Simulation summary

## Mg2CdZnO4 (P3m1), P3m1 order with 30% unlike pairs
PET-OMat-S (machine-learned potential) results
energy per atom referenced to the P3m1-ordered phase with 40% unlike pairs: 0.234 meV per atom